At the DFT-r2SCAN level, a neutral V(N) center (site 3 of 4) in orthorhombic HfZr2TiN4 [Pmm2] (32 atoms per supercell, pure elements as reference) shows a formation energy E_f of 3.61 eV. According to DFT (LDA), a sheet of As2SSe2 [Cm] (2 layers) (remark: doubtful) has a VBM depth below vacuum of 5.14 eV.